Relaxed structures from a DFT study of these cases:
- an O vacancy with 2 Al in place of 2 Hf beside it near the interface of monoclinic HfO2(001) on amorphous SiO2
- an O vacancy near the interface of monoclinic HfO2(001) on amorphous SiO2

They can include metastable forms and reference structures, such as a clean host or a free molecule. Learned potentials proposed many of the starting structures, and made any amorphous part.

A periodic cell (Al2Hf48O177Si39, charge +1, net moment 1 μB), relaxed in HSE06:
266
Lattice="11.4649 0 0 0.1224 11.5557 0 0 0 26.6217" pbc="T T T"
O 10.565 1.81 0.122
O 0.574 4.075 0.068
O 2.938 8.647 0.091
O 8.002 8.818 0.095
O 3.53 11.335 0.112
O 1.245 6.742 0.228
O 6.259 4.158 0.341
O 2.865 2.313 0.526
O 9.687 5.306 0.503
O 0.657 9.32 0.524
O 7.527 0.265 0.637
Hf 5.765 11.404 0.687
O 5.518 7.047 0.756
Hf 3.614 6.796 0.964
Hf 10.068 9.014 0.974
Hf 0.861 2.241 1.227
Hf 7.858 4.488 1.282
Hf 9.199 0.784 1.423
Hf 4.817 3.197 1.398
Hf 0.205 5.594 1.583
Hf 2.49 10.108 1.56
Hf 6.898 7.995 1.677
O 1.287 0.327 1.797
O 3.733 4.921 1.795
O 8.405 2.685 1.851
O 5.957 9.747 1.919
O 10.709 7.356 2.011
O 5.563 1.467 2.388
O 10.218 10.7 2.424
O 1 3.791 2.549
O 7.827 6.184 2.474
O 3.376 8.378 2.583
O 8.7 8.683 2.724
O 10.914 1.756 2.752
O 1.769 6.284 2.826
O 3.95 10.978 2.799
O 6.404 4.028 2.868
O 3.627 2.86 3.228
O 10.393 5.12 3.214
O 8.226 0.561 3.305
O 1.341 9.754 3.282
O 5.964 7.585 3.499
Hf 0.318 0.018 3.662
Hf 7.252 2.302 3.713
Hf 2.73 4.635 3.694
Hf 9.588 6.986 3.708
Hf 4.943 9.371 3.761
Hf 4.081 1.075 4.04
Hf 1.877 7.951 4.138
Hf 8.767 10.31 4.113
Hf 10.958 3.372 4.152
Hf 6.415 5.706 4.189
O 2.048 0.805 4.433
O 8.96 3.042 4.54
O 4.429 5.367 4.541
O 6.762 10.036 4.5
O 11.327 7.592 4.564
O 5.974 1.333 5.077
O 1.405 3.665 5.105
O 8.31 5.959 5.119
O 10.652 10.576 5.073
O 3.756 8.27 5.183
O 11.267 1.496 5.348
O 6.722 3.801 5.444
O 2.187 6.111 5.419
O 9.053 8.412 5.367
O 4.492 10.749 5.371
O 3.717 2.113 5.906
O 10.599 4.447 5.92
O 1.482 9.017 5.926
O 8.399 11.333 5.955
O 6.063 6.643 6.062
Hf 1.72 1.769 6.281
Hf 10.965 8.679 6.319
Hf 6.399 11.003 6.318
Hf 8.601 4.089 6.358
Hf 4.048 6.384 6.395
Hf 10.017 0.472 6.725
Hf 5.444 2.763 6.763
Hf 0.88 5.098 6.755
Hf 7.802 7.393 6.781
Hf 3.233 9.685 6.755
O 2.276 11.485 7.067
O 9.117 2.297 7.182
O 11.451 6.911 7.207
O 6.847 9.171 7.151
O 4.567 4.594 7.259
O 6.348 1.075 7.726
O 1.789 3.409 7.708
O 11.008 10.326 7.686
O 8.658 5.707 7.755
O 4.139 7.997 7.798
O 0.243 1.337 7.946
O 2.58 5.941 8.045
O 9.475 8.25 7.998
O 4.915 10.562 7.96
O 7.144 3.636 8.085
O 4.364 2.419 8.546
O 11.225 4.737 8.523
O 2.143 9.336 8.524
O 9.002 0.171 8.56
O 6.762 7.082 8.725
Hf 1.224 11.156 8.877
Hf 8.11 1.935 8.99
Hf 3.431 4.199 8.982
Hf 10.346 6.574 8.983
Hf 5.846 8.894 8.992
Hf 4.881 0.611 9.338
Hf 0.272 2.949 9.337
Hf 2.657 7.586 9.417
Hf 9.551 9.882 9.363
Hf 7.189 5.253 9.453
O 2.848 0.278 9.699
O 7.571 9.714 9.756
O 9.786 2.623 9.927
O 0.658 7.101 9.896
O 5.245 4.586 10.126
O 2.088 3.2 10.296
O 9.053 5.582 10.347
O 11.492 10.07 10.269
O 6.735 1.031 10.385
O 4.553 7.774 10.419
O 5.272 10.305 10.532
O 0.52 0.946 10.558
O 2.983 5.644 10.624
O 9.82 8.013 10.648
O 7.684 3.505 10.656
O 4.393 1.719 11.084
Al 9.503 3.994 11.15
O 11.328 4.155 11.074
O 2.226 8.811 11.12
O 9.329 11.079 11.129
Hf 2.41 1.251 11.482
O 6.728 6.125 11.496
Hf 6.098 2.714 11.565
Hf 0.222 8.184 11.595
Al 11.033 11.31 11.609
Hf 4.727 5.979 11.703
Hf 7.394 10.6 11.739
Hf 3.946 9.545 11.869
Hf 1.547 4.671 12.007
Hf 8.418 7.018 12.289
O 7.597 8.779 12.273
O 2.98 11.153 12.406
O 1.45 6.883 12.601
O 4.976 3.938 12.748
O 10.78 9.74 12.677
O 2.469 2.968 12.796
O 9.296 4.469 12.849
O 0.218 0.524 13.032
O 10.382 6.748 12.995
O 4.013 7.811 13.019
O 5.582 10.747 13.028
O 7.082 2.185 13.166
O 3.296 5.492 13.305
O 8.263 11.419 13.473
Si 3.85 3.134 13.639
O 0.447 4.643 13.609
Si 2.724 6.97 13.603
O 4.346 1.574 13.72
Si 10.429 5.232 13.754
O 1.253 9.753 14.124
Si 4.863 0.126 14.18
Si 7.615 1.122 14.223
O 7.944 6.82 14.227
Si 0.55 11.259 14.392
O 3.63 3.563 15.138
O 2.263 7.495 15.054
O 4.025 10.871 15.149
O 6.173 0.596 15.155
O 10.679 10.96 15.267
O 1.518 0.452 15.352
O 10.151 5.079 15.354
Si 1.422 8.81 15.473
O 8.866 8.953 15.471
O 8.083 1.802 15.648
Si 8.097 7.522 15.662
O 11.396 8.537 15.975
Si 10.188 9.63 16.068
Si 2.789 11.182 16.149
O 6.661 7.802 16.345
Si 6.682 1.595 16.478
O 5.725 2.869 16.582
Si 4.32 3.712 16.569
O 2.206 9.726 16.562
O 4.55 5.281 16.773
O 8.874 6.67 16.82
Si 10.079 5.597 16.883
O 11.453 6.32 17.345
O 3.256 0.485 17.36
O 3.273 3.123 17.63
O 4.449 7.812 17.616
O 9.941 10.013 17.598
Si 5.996 8.309 17.713
O 6.24 9.897 17.8
O 6.788 0.824 17.852
Si 4.014 6.282 17.933
O 9.85 4.477 18.073
O 2.441 6.166 18.099
Si 2.884 1.731 18.336
O 1.318 1.644 18.649
Si 0.944 6.313 18.642
Si 6.801 11.037 18.792
O 6.558 7.691 19.115
Si 9.84 10.515 19.116
O 10.569 0.311 19.269
O 4.776 5.771 19.257
O 8.259 10.746 19.419
O 0.849 7.662 19.508
O 3.815 1.64 19.625
Si 10.55 4.268 19.552
O 0.502 5.055 19.55
Si 0.188 1.38 19.78
O 5.7 11.227 19.943
O 10.826 2.739 19.952
Si 6.021 6.459 20.017
O 10.486 9.43 20.124
O 7.226 5.425 20.23
O 1.639 9.995 20.429
Si 0.484 8.841 20.521
Si 4.617 0.737 20.686
O 9.657 4.846 20.765
O 0.954 0.876 21.129
Si 8.212 4.98 21.433
O 5.642 1.711 21.453
O 5.425 6.851 21.478
Si 2.001 11.145 21.535
O 3.584 11.525 21.539
O 7.665 3.538 22.001
O 5.177 4.218 21.994
O 0.452 8.354 22.071
Si 6.166 2.974 22.302
Si 5.027 5.728 22.576
O 8.24 6.15 22.577
O 1.576 10.536 22.986
O 3.548 5.852 23.15
Si 0.675 9.234 23.413
O 6.077 2.431 23.834
O 6.019 5.871 23.844
Si 7.436 6.609 23.927
O 10.714 9.704 23.981
O 7.194 8.178 24.217
O 10.238 0.645 24.337
O 11.261 2.963 24.44
O 1.786 4.583 24.393
O 8.289 10.457 24.527
O 3.59 1.428 24.602
Si 3.272 5.145 24.589
O 1.35 8.377 24.603
O 10.811 5.505 24.756
Si 9.831 10.744 24.819
Si 4.875 2.417 24.893
O 4.24 3.888 24.939
Si 0.387 4.329 25.074
Si 11.16 1.584 25.224
O 8.243 6.029 25.205
Si 7.32 9.399 25.291
O 1.205 1.088 25.704
Si 9.753 6.212 25.747
O 5.988 10.165 25.747
O 3.488 6.176 25.752
Si 2.841 1.104 26
O 10.215 7.709 26.026
Si 1.435 8.219 26.203
O 5.297 1.831 26.367
O 10.017 10.752 26.435

A periodic cell (Al2Hf48O177Si39), relaxed in HSE06:
266
Lattice="11.4649 0 0 0.1224 11.5557 0 0 0 26.6217" pbc="T T T"
O 10.514 1.833 0.124
O 0.533 4.093 0.074
O 2.888 8.664 0.1
O 7.956 8.832 0.107
O 3.484 11.351 0.115
O 1.197 6.755 0.236
O 6.206 4.178 0.348
O 2.813 2.328 0.532
O 9.639 5.322 0.513
O 0.606 9.332 0.53
O 7.479 0.287 0.626
Hf 5.718 11.423 0.693
O 5.464 7.064 0.773
Hf 3.56 6.811 0.981
Hf 10.018 9.032 0.989
Hf 0.807 2.258 1.238
Hf 7.802 4.507 1.295
Hf 9.145 0.807 1.43
Hf 4.765 3.215 1.408
Hf 0.152 5.611 1.6
Hf 2.437 10.123 1.572
Hf 6.845 8.013 1.695
O 1.23 0.342 1.795
O 3.669 4.932 1.79
O 8.351 2.704 1.855
O 5.908 9.771 1.925
O 10.654 7.374 2.021
O 5.504 1.477 2.384
O 10.157 10.717 2.418
O 7.772 6.201 2.484
O 0.942 3.807 2.556
O 3.321 8.392 2.588
O 10.853 1.774 2.749
O 8.646 8.698 2.739
O 1.714 6.301 2.832
O 3.892 10.99 2.805
O 6.348 4.043 2.874
O 3.58 2.883 3.24
O 10.338 5.14 3.225
O 8.163 0.578 3.302
O 1.28 9.769 3.284
O 5.916 7.609 3.51
Hf 0.253 0.034 3.667
Hf 7.193 2.321 3.73
Hf 2.672 4.654 3.71
Hf 9.532 7.005 3.732
Hf 4.886 9.389 3.775
Hf 4.016 1.088 4.051
Hf 8.701 10.33 4.129
Hf 10.896 3.388 4.166
Hf 6.361 5.725 4.208
Hf 1.818 7.968 4.155
O 1.981 0.824 4.425
O 8.897 3.06 4.547
O 4.369 5.415 4.52
O 6.7 10.044 4.518
O 11.27 7.601 4.581
O 5.911 1.353 5.081
O 1.345 3.684 5.106
O 8.257 5.979 5.13
O 10.585 10.597 5.065
O 3.696 8.292 5.185
O 11.197 1.514 5.334
O 2.123 6.129 5.425
O 9.002 8.433 5.394
O 4.433 10.768 5.373
O 6.658 3.821 5.45
O 3.648 2.104 5.908
O 10.538 4.454 5.938
O 1.421 9.035 5.931
O 8.326 11.364 5.947
O 6.008 6.657 6.08
Hf 1.647 1.788 6.284
Hf 10.909 8.693 6.346
Hf 6.33 11.024 6.343
Hf 8.533 4.105 6.383
Hf 3.985 6.402 6.407
Hf 9.941 0.497 6.729
Hf 5.365 2.776 6.774
Hf 0.813 5.118 6.779
Hf 7.745 7.414 6.821
Hf 3.182 9.698 6.774
O 2.217 11.502 7.062
O 9.032 2.308 7.192
O 4.431 4.574 7.182
O 11.4 6.937 7.243
O 6.822 9.216 7.191
O 6.275 1.091 7.748
O 1.699 3.417 7.705
O 10.928 10.353 7.662
O 8.602 5.718 7.766
O 4.084 8.01 7.796
O 0.162 1.355 7.908
O 4.852 10.579 7.957
O 7.072 3.651 8.087
O 2.51 5.963 8.051
O 9.429 8.262 8.053
O 2.082 9.346 8.528
O 8.911 0.177 8.559
O 4.294 2.442 8.553
O 11.177 4.768 8.555
O 6.737 7.126 8.724
Hf 1.153 11.175 8.857
Hf 7.987 1.937 9.007
Hf 3.356 4.22 8.981
Hf 5.784 8.923 9.025
Hf 10.318 6.599 9.052
Hf 0.178 2.94 9.343
Hf 4.779 0.624 9.397
Hf 2.58 7.596 9.438
Hf 9.483 9.914 9.386
Hf 7.129 5.276 9.45
O 2.747 0.296 9.732
O 9.65 2.671 9.915
O 5.135 4.88 9.884
O 7.514 9.698 9.869
O 0.611 7.12 9.967
O 11.426 10.069 10.202
O 1.999 3.2 10.298
O 6.69 0.959 10.414
O 9.008 5.57 10.364
O 4.488 7.775 10.399
O 0.42 0.985 10.465
O 5.086 10.274 10.51
O 2.881 5.634 10.649
O 7.487 3.498 10.734
O 9.788 8.014 10.757
O 4.333 1.743 11.08
O 11.235 4.1 11.102
Al 9.395 3.99 11.179
O 2.188 8.822 11.153
O 9.335 11.134 11.153
O 6.715 6.19 11.446
Hf 2.285 1.24 11.544
Hf 4.734 5.993 11.603
Al 11.064 11.293 11.561
Hf 0.18 8.2 11.75
Hf 6.118 2.442 11.797
Hf 3.87 9.502 11.91
Hf 7.511 10.572 11.87
Hf 1.481 4.635 11.975
Hf 8.414 6.981 12.321
O 7.605 8.747 12.407
O 3.138 11.218 12.443
O 5.09 4.051 12.587
O 1.479 6.811 12.663
O 11.233 9.896 12.73
O 2.517 2.987 12.783
O 0.503 0.527 12.853
O 9.235 4.569 12.864
O 4.027 7.658 12.993
O 5.764 11.013 12.956
O 10.403 6.787 13.073
O 7.426 2.063 13.21
O 3.287 5.301 13.342
O 4.663 1.852 13.597
Si 3.885 3.433 13.564
O 0.399 4.595 13.605
Si 2.766 6.823 13.65
O 8.425 11.251 13.661
Si 10.417 5.243 13.788
Si 0.652 10.874 14.019
Si 4.973 0.342 14.104
O 1.681 9.479 14.09
Si 7.816 1.008 14.341
O 7.944 6.734 14.272
O 4.147 11.055 15.041
O 1.51 0.205 15.115
O 3.75 3.55 15.143
O 10.847 10.726 15.073
O 6.272 0.666 15.176
O 2.454 7.274 15.165
O 10.171 5.059 15.392
Si 1.718 8.689 15.514
O 9.104 8.724 15.515
Si 8.146 7.426 15.705
O 8.236 1.72 15.772
O 0.218 8.475 16.037
Si 10.413 9.505 16.016
Si 2.828 11.172 15.983
O 6.73 7.865 16.355
Si 6.776 1.615 16.516
O 2.523 9.663 16.529
O 5.864 2.925 16.602
Si 4.427 3.716 16.573
O 4.618 5.292 16.783
Si 10.057 5.516 16.938
O 8.78 6.5 16.899
O 3.165 0.551 17.203
O 11.39 6.299 17.424
O 10.123 10.023 17.511
O 4.475 7.799 17.603
O 3.393 3.132 17.651
Si 6.013 8.321 17.711
O 6.223 9.912 17.82
O 6.781 0.841 17.898
Si 4.021 6.277 17.922
O 9.88 4.369 18.11
O 2.439 6.137 18.064
Si 2.915 1.723 18.272
O 1.363 1.744 18.668
Si 0.954 6.274 18.661
Si 6.859 11.026 18.794
Si 9.947 10.504 19.023
O 6.559 7.699 19.121
O 10.654 0.308 19.234
O 4.754 5.789 19.275
O 8.357 10.711 19.303
O 3.867 1.477 19.529
Si 10.571 4.223 19.6
O 0.521 5.017 19.582
O 0.915 7.611 19.551
Si 0.249 1.381 19.784
O 10.853 2.708 20.046
Si 6.008 6.472 20.022
O 5.84 11.191 20.027
O 10.557 9.418 20.057
O 7.214 5.437 20.24
O 1.706 9.953 20.439
Si 0.529 8.82 20.517
Si 4.669 0.687 20.667
O 9.646 4.83 20.781
O 1.025 0.845 21.114
O 5.617 1.746 21.422
Si 8.198 4.987 21.442
O 5.414 6.869 21.484
Si 2.059 11.114 21.534
O 3.644 11.486 21.546
O 7.631 3.555 22.018
O 5.14 4.238 21.988
O 0.437 8.367 22.075
Si 6.127 2.992 22.297
Si 4.998 5.746 22.576
O 8.223 6.161 22.585
O 1.604 10.525 22.987
O 3.52 5.879 23.152
Si 0.664 9.249 23.414
O 6.017 2.438 23.824
O 5.993 5.875 23.843
Si 7.406 6.619 23.93
O 10.708 9.747 23.97
O 7.156 8.185 24.224
O 10.184 0.672 24.342
O 11.23 2.983 24.443
O 1.743 4.621 24.394
O 8.263 10.452 24.523
O 3.532 1.449 24.606
Si 3.233 5.176 24.592
O 1.31 8.382 24.612
O 10.766 5.521 24.766
Si 9.801 10.759 24.819
Si 4.821 2.435 24.893
O 4.194 3.91 24.931
Si 0.35 4.351 25.083
Si 11.114 1.605 25.23
O 8.203 6.038 25.213
Si 7.283 9.411 25.299
O 1.155 1.097 25.706
O 5.953 10.184 25.745
O 3.45 6.203 25.757
Si 9.711 6.228 25.76
Si 2.79 1.119 26.008
O 10.168 7.728 26.029
Si 1.387 8.231 26.213
O 5.245 1.853 26.364
O 9.978 10.765 26.433

A periodic cell (Al2Hf48O177Si39, charge -1, net moment 1 μB), relaxed in HSE06:
266
Lattice="11.4649 0 0 0.1224 11.5557 0 0 0 26.6217" pbc="T T T"
O 0.547 4.111 0.097
O 2.922 8.671 0.128
O 7.979 8.841 0.107
O 3.509 11.367 0.122
O 10.537 1.855 0.154
O 1.208 6.775 0.233
O 6.259 4.181 0.346
O 2.847 2.347 0.538
O 9.662 5.356 0.506
O 7.522 0.304 0.636
O 0.641 9.357 0.551
Hf 5.759 11.449 0.692
O 5.484 7.074 0.816
Hf 3.576 6.823 1.036
Hf 10.049 9.053 1.004
Hf 0.839 2.279 1.263
Hf 7.843 4.529 1.307
Hf 4.809 3.226 1.399
Hf 9.18 0.826 1.457
Hf 0.186 5.634 1.613
Hf 2.479 10.148 1.594
Hf 6.877 8.037 1.707
O 1.272 0.369 1.811
O 3.717 4.931 1.799
O 8.401 2.73 1.867
O 5.937 9.796 1.92
O 10.689 7.396 2.022
O 5.543 1.495 2.359
O 10.201 10.739 2.437
O 7.812 6.228 2.49
O 0.989 3.833 2.571
O 3.367 8.426 2.609
O 8.685 8.727 2.744
O 10.899 1.798 2.777
O 1.785 6.333 2.802
O 3.932 11.02 2.819
O 6.394 4.067 2.878
O 10.387 5.169 3.236
O 8.212 0.61 3.322
O 3.641 2.909 3.253
O 1.328 9.804 3.302
O 5.973 7.651 3.53
Hf 0.309 0.069 3.7
Hf 7.252 2.361 3.747
Hf 2.724 4.678 3.717
Hf 9.577 7.039 3.748
Hf 4.937 9.427 3.79
Hf 4.066 1.118 4.067
Hf 10.95 3.418 4.196
Hf 6.413 5.756 4.219
Hf 1.864 7.996 4.168
Hf 8.76 10.359 4.151
O 2.031 0.872 4.431
O 4.419 5.457 4.505
O 6.754 10.097 4.508
O 8.951 3.092 4.559
O 11.316 7.641 4.576
O 5.965 1.395 5.07
O 1.405 3.717 5.117
O 8.312 6.014 5.132
O 10.647 10.632 5.088
O 3.746 8.334 5.188
O 11.255 1.551 5.372
O 2.17 6.164 5.399
O 9.054 8.472 5.397
O 4.489 10.807 5.384
O 6.721 3.863 5.455
O 3.707 2.122 5.934
O 10.594 4.488 5.95
O 1.472 9.049 5.94
O 8.393 11.383 5.974
O 6.059 6.684 6.079
Hf 1.702 1.824 6.319
Hf 8.591 4.149 6.411
Hf 4.031 6.451 6.397
Hf 10.956 8.733 6.367
Hf 6.392 11.047 6.353
Hf 10.005 0.524 6.781
Hf 5.431 2.823 6.777
Hf 0.876 5.16 6.791
Hf 7.794 7.446 6.836
Hf 3.219 9.746 6.782
O 2.221 11.521 7.035
O 9.108 2.349 7.203
O 4.493 4.621 7.153
O 11.441 6.97 7.227
O 6.842 9.232 7.163
O 6.349 1.129 7.717
O 1.761 3.454 7.712
O 11 10.374 7.699
O 8.659 5.76 7.764
O 4.129 8.051 7.788
O 0.226 1.388 7.978
O 2.562 6.01 8.008
O 4.911 10.614 7.976
O 7.147 3.697 8.104
O 9.473 8.304 8.06
O 2.143 9.413 8.529
O 9.002 0.227 8.607
O 4.415 2.524 8.573
O 11.255 4.824 8.565
O 6.791 7.166 8.723
Hf 1.218 11.213 8.906
Hf 8.09 2.013 9.039
Hf 3.457 4.311 8.977
Hf 5.792 8.936 9.03
Hf 10.384 6.663 9.072
Hf 4.92 0.696 9.348
Hf 0.279 3.021 9.38
Hf 9.526 9.928 9.446
Hf 7.182 5.332 9.502
Hf 2.635 7.638 9.455
O 2.869 0.422 9.579
O 7.525 9.718 9.806
O 9.765 2.713 9.942
O 5.21 4.96 9.873
O 0.643 7.261 9.933
O 2.131 3.271 10.292
O 11.44 10.204 10.277
O 6.795 1.005 10.354
O 9.085 5.632 10.35
O 4.534 7.867 10.398
O 0.555 1.043 10.598
O 2.955 5.701 10.577
O 5.236 10.358 10.597
O 7.617 3.508 10.762
O 9.863 8.107 10.779
O 4.515 1.71 11.1
O 11.346 4.168 11.103
O 2.236 8.87 11.086
Al 9.515 4.08 11.196
O 9.254 11.082 11.205
Hf 2.532 1.354 11.386
O 6.774 6.261 11.48
Al 10.96 11.494 11.563
Hf 4.744 6.017 11.677
Hf 7.286 10.655 11.707
Hf 0.315 8.335 11.787
Hf 6.36 2.425 11.957
Hf 1.612 4.672 12.039
Hf 3.891 9.578 11.991
O 2.85 11.226 12.277
O 1.463 6.748 12.434
Hf 8.455 7.106 12.361
O 7.724 8.921 12.441
O 5.023 3.97 12.488
O 2.579 2.922 12.836
O 9.355 4.769 12.833
O 11.378 10.125 12.83
O 4.11 7.709 12.949
O 7.452 0.837 12.978
O 10.894 0.941 13.058
O 5.544 10.686 13.096
O 3.306 5.487 13.217
O 10.456 6.978 13.163
Si 4.016 3.219 13.546
O 4.791 1.716 13.621
O 7.269 3.167 13.591
O 0.463 4.685 13.623
Si 2.677 7.036 13.555
O 1.955 8.741 13.686
Si 10.516 5.407 13.794
Si 11.325 11.272 14.038
Si 8.195 1.936 14.064
Si 4.962 0.184 14.232
O 7.894 6.816 14.276
O 3.71 11.128 14.763
O 1.169 11.515 14.955
O 3.847 3.606 15.064
O 10.173 10.822 15.084
O 2.275 6.976 15.186
Si 1.59 8.46 15.265
O 10.24 5.216 15.397
O 5.868 0.329 15.547
O 11.475 8.571 15.572
O 7.998 1.711 15.683
Si 7.963 7.37 15.769
O 8.845 8.729 15.803
Si 2.48 11.063 15.768
Si 10.215 9.5 16.02
O 2.306 9.527 16.249
O 6.513 7.745 16.371
Si 6.621 1.417 16.472
Si 4.375 3.621 16.57
O 5.734 2.757 16.701
O 4.564 5.173 16.928
Si 9.987 5.569 16.944
O 8.595 6.38 16.909
O 2.683 0.437 17.019
O 3.204 2.992 17.489
O 11.201 6.492 17.536
O 4.296 7.751 17.622
O 10.368 9.935 17.562
Si 5.831 8.284 17.716
O 6.08 9.869 17.832
O 6.888 0.76 17.92
O 9.888 4.345 18.044
O 2.292 6.045 18.016
Si 3.878 6.214 17.951
Si 2.745 1.591 18.126
O 1.267 1.72 18.729
Si 0.86 6.298 18.685
Si 6.851 10.946 18.764
Si 9.954 10.412 19.039
O 6.402 7.685 19.124
O 3.846 1.203 19.226
O 8.343 10.483 19.206
O 10.546 0.273 19.319
O 4.543 5.833 19.38
Si 10.493 4.211 19.565
O 0.424 5.031 19.589
O 0.981 7.602 19.616
Si 0.148 1.363 19.83
Si 5.858 6.482 20.046
O 10.759 2.704 20.056
O 10.556 9.361 20.114
O 5.904 11.173 20.062
O 7.065 5.437 20.219
O 1.684 9.983 20.445
Si 4.636 0.667 20.517
Si 0.55 8.813 20.556
O 9.524 4.837 20.695
O 0.939 0.852 21.164
O 5.454 1.874 21.208
Si 8.091 4.988 21.383
O 3.488 0.002 21.471
O 5.364 6.917 21.535
Si 2.037 11.151 21.53
O 7.538 3.548 21.95
O 5.065 4.294 22.015
O 0.489 8.372 22.118
Si 6.021 3.003 22.2
O 8.167 6.152 22.536
Si 4.967 5.793 22.627
O 1.651 10.548 22.997
O 3.502 5.939 23.228
Si 0.714 9.277 23.44
O 5.932 2.354 23.692
O 5.989 5.902 23.874
Si 7.414 6.63 23.911
O 10.756 9.78 23.985
O 7.18 8.2 24.216
O 10.198 0.696 24.364
O 1.78 4.577 24.431
O 11.223 3.007 24.472
O 8.301 10.455 24.526
O 3.507 1.456 24.604
Si 3.253 5.169 24.64
O 1.36 8.419 24.638
Si 4.819 2.414 24.848
O 10.821 5.558 24.774
Si 9.833 10.776 24.835
O 4.245 3.91 24.912
Si 0.37 4.364 25.107
O 8.254 6.055 25.166
Si 11.125 1.627 25.258
Si 7.312 9.42 25.298
O 1.165 1.117 25.731
O 5.988 10.205 25.739
O 3.467 6.165 25.828
Si 9.745 6.261 25.753
Si 2.801 1.133 26.024
O 10.191 7.764 26.027
Si 1.421 8.256 26.238
O 5.281 1.855 26.317
O 10.011 10.782 26.447
